* gaseous LaCl3(AsH3), name: (arsine)trichlorolanthanum: binary-encounter-Bethe (BEB) theory on Hartree-Fock orbitals with an ωB97M-V threshold (remark: not checked against measurements; Hartree-Fock's electronic state may differ from DFT's) total electron impact ionisation cross-section at 100 eV 18.1 Å², total electron impact ionisation cross-section at 200 eV 13.8 Å², total electron impact ionisation cross-section at 500 eV 7.84 Å², total electron impact ionisation cross-section at 1000 eV 4.68 Å²
* gaseous AlF3(SMe2), name: (dimethyl sulfide)trifluoroaluminium: binary-encounter-Bethe (BEB) theory on Hartree-Fock orbitals with an ωB97M-V threshold (remark: not checked against measurements) total electron impact ionisation cross-section at 100 eV 12.8 Å², total electron impact ionisation cross-section at 200 eV 10.9 Å², total electron impact ionisation cross-section at 500 eV 6.76 Å², total electron impact ionisation cross-section at 1000 eV 4.20 Å²
* gaseous Al(SiH3)Cl2, name: dichloro(silyl)aluminium: binary-encounter-Bethe (BEB) theory on Hartree-Fock orbitals with an ωB97M-V threshold (remark: not checked against measurements) total electron impact ionisation cross-section at 100 eV 12.3 Å², total electron impact ionisation cross-section at 200 eV 9.23 Å², total electron impact ionisation cross-section at 500 eV 5.18 Å², total electron impact ionisation cross-section at 1000 eV 3.08 Å²
* gaseous TeF5, name: tellurium pentafluoride: binary-encounter-Bethe (BEB) theory on Hartree-Fock orbitals with an ωB97M-V threshold (remark: not checked against measurements) total electron impact ionisation cross-section at 100 eV 7.46 Å², total electron impact ionisation cross-section at 200 eV 7.05 Å², total electron impact ionisation cross-section at 500 eV 4.76 Å², total electron impact ionisation cross-section at 1000 eV 3.05 Å²